Computed values

Q: What does r2SCAN+rVV10 give for C20H22B2N2O14 in P-1?
A: The elastic constant (C44) is 10.8 GPa, the elastic constant (C55) is 16.3 GPa, the elastic constant (C66) is 7.2 GPa, the elastic constant (C14) is -2.0 GPa, the elastic constant (C15) is 4.5 GPa and the elastic constant (C16) is -0.3 GPa.